Compound, Case, Method, Remark, ¹⁷O NMR quadrupolar coupling parameter C_Q [MHz]
InGaZnO₄ in the amorphous phase, "O atom (bonded to 1 In, 1 Ga and 2 Zn; 3.38 Å from the defect) at an O vacancy (charge 0; the missing O was bonded to 2 Ga and 1 Zn; nearest metals In at 2.1 Å, Zn at 2.1 Å, Ga at 2.2 Å, Ga at 2.9 Å and In at 3.2 Å)", LAK on r2SCAN geometries, such values missed their lab check; a learned potential made the glass, -2.25